[LDA] LaLuZrGa2 in F222 (remark: doubtful: it includes the strain energy of another functional's geometry): ΔE_mix vs. I4/mmm LaLu2Ga2 and I4/mmm LaZr2Ga2 = 36.96 meV/atom